Calculated properties

Al6CuIr3 (P3m1, trigonal), +1% biaxial strain parallel to (0001); MACE-MPA-0 (machine-learned potential); E_strain: 2.988 meV/atom; average in-plane normal stress (+ tensile, − compressive): 3.020 GPa
MoTiS2Te2 (P-6m2, hexagonal), with the lattice vectors of ZrMoS2Te2; revTPSS; net magnetization: 0.04 μB/atom
GeSi4C (Imm2); AM05; density of electronic states g(E) within roughly 0.2 eV on either side of the Fermi level: 0.030 states/eV per atom
KCNS (Pbcm), +3% uniaxial strain along [100]; HSE06@PBE; calculated band gap: 5.20 eV
CsHTe (P2_1/m, monoclinic); PBEsol+D4; low-frequency dielectric constant: 6.3
GaAlIn2Se4 (P1, triclinic); DFT (PBEsol); cell parameter a: 6.178 Å; b-axis length: 6.265 Å; length of lattice vector c: 6.819 Å; mass per unit volume: 5.200 g/cm³; mean nearest-neighbour distance: 2.570 Å
C4H4N8O2 (P2_1/c, monoclinic), at 3 GPa; r²SCAN+D3(BJ); calculated smallest valence-to-conduction band gap at the same k-point: 2.399 eV
KPbTa2O6 (Fm-3m); DFT (r2SCAN); density of electronic states g(E) within roughly 0.2 eV on either side of the Fermi level: 0.242 states/eV per atom; Voigt–Reuss–Hill shear modulus: 94.47 GPa; E_VRH: 246.3 GPa; elastic stiffness constant C11: 414.2 GPa; elastic stiffness constant C12: 106.1 GPa; elastic stiffness constant C44: 67.35 GPa
Mn4LaCaGe4 (P4/mmm, tetragonal); PBEsol+SOC; density of electronic states g(E) within roughly 0.2 eV on either side of the Fermi level: 0.692 states/eV per atom; largest single-site spin moment (m_max): 2.104 μB; max. abs. orbital moment on a single atom: 0.024 μB
NbMo5 (Cmmm); hybrid DFT (HSE06) (remark: without LO-TO splitting); top zone-centre optical mode: 282 cm⁻¹
Sc2Ti2BiSb (I4mm); DFT (PBEsol); average volume per atom: 20.8 Å³ per atom
Fe3Ge (Pm-3m, cubic), ε_[001] = +1%, uniaxial; SCAN+rVV10; calculated band gap: 0.00 eV
InSe, sheet; DFT (PBEsol); E_vac − E_VBM: 6.02 eV
AlPtCuRu (F-43m, cubic); SOGGA (remark: doubtful); net magnetization: 0.18 μB/atom
Cu2NiSn (R3m), at 2.5 GPa; DFT (PBEsol); cell parameter a: 4.202 Å; length of lattice vector c: 20.61 Å; mass per unit volume: 9.626 g/cm³; mean nearest-neighbour distance: 2.539 Å
Ti2O3 (Ia-3), on the lattice of Mn2O3; vdW-DF-C09; net magnetization: 0.34 μB/atom